DFT results

crystal, space group, method, calculated bandgap energy [eV]
LiTiRhGe, F-43m, DD-RSH-CAM, 1.73